At the r2SCAN+SOC level, Al₃GeSc₂Si in Cm (remark: doubtful: it includes the strain energy of another functional's geometry) shows an energy relative to the composition-weighted average of Sc₂Al₃Ge₂ and Sc₂Al₃Si₂ in their C2/m forms of 2.943 meV per atom.